Simulation summary

Cs2AgInBrCl5 [I4mm]; HSE06 (remark: doubtful: it includes the strain energy of another functional's geometry); energy of mixing ΔE$_{mix}$ (reference states: Cs$_{2}$AgInBr$_{6}$ and Cs$_{2}$AgInCl$_{6}$, both in space group Fm$\bar{3}$m) 3.204 meV per atom
Cs2AgInBr5Cl [I4mm]; HSE06 (remark: doubtful: it includes the strain energy of another functional's geometry); energy of mixing ΔE$_{mix}$ (reference states: Cs$_{2}$AgInBr$_{6}$ and Cs$_{2}$AgInCl$_{6}$, both in space group Fm$\bar{3}$m) 1.499 meV per atom